DFT results

Formula  Space group  System  Functional  Mean tensile surface stress (τ$_{11}$ + τ$_{22}$)/2 [N/m]
SmCuSn(10$\bar{1}$0) surface  P6$_{3}$mc  terminated by a half-occupied layer of Sm over CuSn  DFT-r2SCAN  0.0